Calculated properties

KReCl4F2 in I4/mmm was studied in DFT-r2SCAN (remark: doubtful: the cell and its end members may not have kept one structure), where its formation energy referenced to the Fm-3m phases of KReF₆ and KReCl₆ equals -21.45 meV atom⁻¹.